DFT results

With PET-OMat-S (machine-learned potential), we obtain for neutral V_Ta (next to 12 Co, 1 Mo and 3 Nb) in Ta₂NbMoCo₈ [P3m1] (relative to the pure elements, supercell of 36 atoms) a defect formation energy of 2.53 eV. Calculations on neutral V_Ti in Ti₂TaB₆ [P-31m] (relative to the pure elements, supercell of 54 atoms) with r2SCAN+SOC (remark: doubtful: it includes the strain energy of another functional's geometry) yield a defect formation energy of 3.53 eV. Calculations on neutral V_Ag (site 2 of 2) in Sc₃PdAg₃O₈ [C2/m] (relative to the pure elements, supercell of 30 atoms) with DFT-r2SCAN yield a defect formation energy of 1.63 eV. Calculations on a neutral Ti-on-Si antisite in Ti4SiN2 [Cmcm] (42-atom cell, from the pure elements) with MACE-MPA-0 (machine-learned potential) yield a defect formation energy of 2.84 eV.